First-principles data

* BiSbTe₃ (Cm), ordered, space group Cm, 56% unlike pairs: LAK (remark: doubtful: it includes the strain energy of another functional's geometry) configurational energy relative to the ordered Cm structure containing 41% unlike pairs 0.550 meV/atom